[PBEsol ΔSCF on r2SCAN geometries] HfO2 (monoclinic, (001) orientation) between TiN(111) electrode layers, Ti atom (bonded to 3 N at 2.01 to 2.10 Å and 2 O at 2.02 to 2.19 Å; 2.0 Å from the defect's centre; in the electrode's outer plane) at an O vacancy (0.9 Å outside the electrode's outer plane) in a stack (remark: atoms' shifts narrowly missed their lab check; one small model of the interface): core-level Ti 2p3/2 binding energy (from the Fermi level, calibrated to one measured line) = 455.13 eV, core-level Ti 2p binding-energy shift (relative to the mean line inside the electrode without the defect) = -0.51 eV, initial-state part of the Ti 2p shift (relative to the mean line inside the electrode without the defect) = -0.49 eV, final-state (screening) part of the Ti 2p shift (relative to the mean line inside the electrode without the defect) = -0.02 eV
[PBEsol ΔSCF on r2SCAN geometries] o-phase Hf0.5Zr0.5O2 MIM stack with TiN(111) as both electrodes, Ti atom (bonded to 1 H at 1.82 Å and 3 N at 2.05 to 2.11 Å; bonded to the added H; in the electrode's outer plane that the polarization points towards) at interstitial H (1.8 Å into the orthorhombic Hf0.5Zr0.5O2 from the electrode's outer plane that the polarization points towards) in a stack (remark: atoms' shifts narrowly missed their lab check; one small model of the interface; the stack's own moments are left out): core-level Ti 2p3/2 binding energy (from the Fermi level, calibrated to one measured line) = 455.03 eV, core-level Ti 2p binding-energy shift (relative to the mean line inside the electrode without the defect) = -0.53 eV, initial-state part of the Ti 2p shift (relative to the mean line inside the electrode without the defect) = -0.57 eV, final-state (screening) part of the Ti 2p shift (relative to the mean line inside the electrode without the defect) = 0.04 eV
[r2SCAN ΔSCF on r2SCAN+rVV10 geometries] bare TiN(100), surface Ti atom (bonded to 5 N, and to C of the adsorbate; 0.1 Å below the adsorbate-free surface's top heavy atom) beside intact adsorbed CH2, coverage 0.86 per nm² (remark: its lab check passed, but had no case like this; its calibration, in a metal, may not carry over): core-level Ti 2p3/2 binding energy (from the Fermi level, calibrated to one measured line) = 454.91 eV
[r2SCAN ΔSCF on r2SCAN+rVV10 geometries] bare Ti(0001) slab, surface Ti atom (bonded to 10 Ti, and to C, O and Co of the adsorbate; 0.3 Å below the adsorbate-free surface's top heavy atom) beside the adsorbed product of the step CoCp(CO)2 → Co(C5H5)(CO)* + CO*, coverage = 0.84/nm2 (remark: its lab check passed, but had no case like this; the product may have lower forms): core-level Ti 2p3/2 binding energy (from the Fermi level, calibrated to one measured line) = 453.52 eV, core-level Ti 2p3/2 binding-energy shift (relative to the substrate's own line) = -0.21 eV, initial-state part of the Ti 2p3/2 shift (relative to the substrate's own line) = -0.24 eV, final-state (screening) part of the Ti 2p3/2 shift (relative to the substrate's own line) = 0.03 eV
[RPBE ΔSCF on r2SCAN+rVV10 geometries] bare C54-TiSi2(001), surface Ti atom (bonded to 8 Si, and to Cl of the adsorbate; level with the adsorbate-free surface's top heavy atom; one of 3 alike) beside reacted WCl5 (split into Cl4W (on Si and Ti) and Cl (on Ti)), coverage 0.64 per nm² (remark: its lab check passed, but had no case like this; the thin slab distorts; the surface is metastable, as it has a lower form; its calibration, in a metal, may not carry over; other products may be lower): core-level Ti 2p3/2 binding energy (from the Fermi level, calibrated to one measured line) = 453.95 eV
[HSE06 ΔSCF on r2SCAN+rVV10 geometries] bare Si(100), with buckled dimers (p(2×2)), Ti atom (in C6H18N3Ti; bonded to 3 N, and to Si of the surface) of the adsorbed product of the step Ti(NMe2)4 → Ti(NMe2)3* + NMe2*, coverage 0.85 per nm² (remark: its lab check passed, but had no case like this; its calibration, in a metal, may not carry over; the product may have lower forms; less sure, as electrons probably drifted into a level that the hole pulls down; less sure for a transition metal in a compound): core-level Ti 2p3/2 binding energy (from the vacuum level of the adsorbate-free surface, calibrated to one measured line) = 460.50 eV
[r2SCAN ΔSCF] Ti3AlC(001)/monoclinic HfO2(001)/Ti3AlC(001), Ti atom (bonded to 1 C at 2.13 Å, 4 Al at 2.68 to 3.00 Å and 1 Hf at 3.19 Å; 2.9 Å from the defect's centre; in the electrode's outer plane) at F on O's site (2.7 Å into the monoclinic HfO2(001) from the electrode's outer plane) in a stack (remark: atoms' shifts narrowly missed their lab check; one small model of the interface; atoms move off their sites; the stack's own moments are left out): core-level Ti 2p3/2 binding energy (from the Fermi level, calibrated to one measured line) = 454.34 eV, core-level Ti 2p binding-energy shift (relative to the mean line inside the electrode without the defect) = 0.16 eV
[r2SCAN ΔSCF on r2SCAN+rVV10 geometries] hydroxylated (001) surface of anatase TiO2 with 4.7 terminal OH groups per nm², Ti atom (in C6H18N3O3Ti; bonded to 3 N, and to O of the surface) of the adsorbed product of the step O-Ti(NMe2)3* + O3 → O-Ti(NMe2)2(NMeCH2-OOOH)* (earlier: Ti(NMe2)4 binds at O-H and loses NMe2 as HNMe2), coverage = 0.78/nm2 (remark: its lab check passed, but had no case like this; the real surface's full reconstruction is left out; its calibration, in a metal, may not carry over; the product may have lower forms; less sure for a transition metal in a compound): core-level Ti 2p3/2 binding energy (from the vacuum level of the adsorbate-free surface, calibrated to one measured line) = 461.43 eV
[r2SCAN ΔSCF on r2SCAN+rVV10 geometries] bare Ir(111) slab, Ti atom (in C4H12N2Ti; bonded to 2 N, and to 3 Ir of the surface) of the adsorbed product of the step Ti(NMe2)3* → Ti(NMe2)2* + NMe2* (earlier: Ti(NMe2)4 dissociates at its bond to NMe2), coverage = 0.98/nm2 (remark: its lab check passed, but had no case like this; its calibration, in a metal, may not carry over; the product may have lower forms; less sure for a transition metal in a compound): core-level Ti 2p3/2 binding energy (from the Fermi level, calibrated to one measured line) = 454.61 eV
[LAK ΔSCF on r2SCAN geometries] amorphous Al2O3 between TiN(001) electrodes with 5.2 more O per nm², added Ti atom (bonded to 5 O at 1.85 to 2.01 Å and 1 N at 2.27 Å; 2.2 Å into the amorphous Al2O3 from the electrode's outer plane) at Ti on Al's site (2.2 Å into the amorphous Al2O3 from the electrode's outer plane) in a stack (remark: atoms' shifts narrowly missed their lab check; one small model of the interface; the stack has a lower, rebuilt form; a final state screened by an electron from the metal, up to 1 eV under the poorly screened one): core-level Ti 2p3/2 binding energy (from the Fermi level, calibrated to one measured line) = 456.74 eV, core-level Ti 2p binding-energy shift (relative to the mean line inside the electrode without the defect) = 1.82 eV
[r2SCAN ΔSCF on r2SCAN+rVV10 geometries] bare Co(0001) slab, Ti atom (bonded to 4 Cl, and to Co of the surface) of intact adsorbed TiCl4, coverage = 1.19/nm2 (remark: its lab check passed, but had no case like this; its calibration, in a metal, may not carry over; about the mean of a spin-split line; less sure for a transition metal in a compound): core-level Ti 2p3/2 binding energy (from the Fermi level, calibrated to one measured line) = 454.05 eV